Simulation summary

r²SCAN run on CsRbMgMnF6 [Pmmm] finished: net magnetization = 0.50 Bohr magnetons per atom
r²SCAN run on TiMnS4 [P2/m] finished: net magnetization = 0.50 Bohr magnetons per atom